DFT results

HfZrTiN3 in Imm2, (010) surface, 4.5 Å film
functional: r2SCAN+rVV10
vacuum work function: 2.9 eV